Q: What does DFT-LDA give for a (100)-oriented film of NbMo₅ (about 8 Å thick ({111} on the underlying cubic axes))?
A: The vacuum work function is 4.26 eV.

Task: estimate the DFT (PBEsol) result for the (001) surface of TaNiB₂ in Pnma, #62 (8.1 Å film).
Answer: vacuum work function 4.95 eV

Q: What does DFT (PBE) give for the (100) surface of Ni2MnGa in I4/mmm (7.5 Å film)?
A: The vacuum work function is 4.23 eV.

Task: estimate the DFT (PBE) result for the (100) surface of NbAs₂ in C2/m, #12 (16.4 Å film).
Answer: vacuum work function 4.72 eV

Task: estimate the DFT-LDA result for the (11-20) surface of nickeline (NiAs) in P6₃/mmc, #194 (5.4 Å film).
Answer: vacuum work function 5.09 eV

Q: What does DFT-LDA give for a (110) film of TiFeSb (about 8 Å thick, with Zn for the outermost Ti) (remark: doubtful)?
A: The vacuum work function is 4.51 eV.

Task: estimate the r2SCAN meta-GGA result for the (10-10) surface of Ni3C in R-3c (6.5 Å film).
Answer: vacuum work function 4.81 eV

Task: estimate the RPBE result for the (100) surface of SnP in I4mm, #107 (11.5 Å film).
Answer: vacuum work function 4.68 eV